1. orthorhombic Y3SeO7 [#20]: r2SCAN L* 45, a* (CIELAB colour) -1, CIELAB b* -1, CIELAB chroma 1
2. orthorhombic LaY5Ag6 [#65]: r2SCAN L* 71, a* (CIELAB colour) 9, CIELAB b* 7, CIELAB chroma 11
3. La2TiPt3Si4 [P-4m2]: r2SCAN L* 76, a* (CIELAB colour) -3, CIELAB b* 5, CIELAB chroma 6
4. orthorhombic LaY2Ge4 [#71]: r2SCAN L* 71, a* (CIELAB colour) 6, CIELAB b* -6, CIELAB chroma 8
5. orthorhombic CaAu4Si2 [#65]: r2SCAN L* 75, a* (CIELAB colour) 7, CIELAB b* -1, CIELAB chroma 7
6. tetragonal TiMnNi2Ir2Al2 [#115]: r2SCAN L* 79, a* (CIELAB colour) 0.00, CIELAB b* 5, CIELAB chroma 5
7. YRhSb [Pnma]: r2SCAN L* 70, a* (CIELAB colour) 1, CIELAB b* 0.00, CIELAB chroma 1
8. orthorhombic LaZn [#51]: r2SCAN L* 82, a* (CIELAB colour) 0.00, CIELAB b* -3, CIELAB chroma 3
9. trigonal SrAl2Si2 [#164]: r2SCAN L* 72, a* (CIELAB colour) 1, CIELAB b* -6, CIELAB chroma 6
10. monoclinic PtCu4Si [#12]: r2SCAN L* 81, a* (CIELAB colour) 2, CIELAB b* 12, CIELAB chroma 13
11. KPdSb2 [R3m]: r2SCAN+rVV10 L* 74, a* (CIELAB colour) -3, CIELAB b* 4, CIELAB chroma 5
12. orthorhombic LaCu5Si3 [#63]: r2SCAN L* 79, a* (CIELAB colour) -2, CIELAB b* 5, CIELAB chroma 5
13. tetragonal ScZr2Ga [#123]: r2SCAN L* 82, a* (CIELAB colour) 4, CIELAB b* 8, CIELAB chroma 9
14. beta-CeS2: r2SCAN L* 61, a* (CIELAB colour) -2, CIELAB b* -1, CIELAB chroma 3
15. cubic YCo4In [#216]: r2SCAN L* 80, a* (CIELAB colour) -4, CIELAB b* 5, CIELAB chroma 6
16. tetragonal NiB [#141]: r2SCAN L* 78, a* (CIELAB colour) -1, CIELAB b* 3, CIELAB chroma 3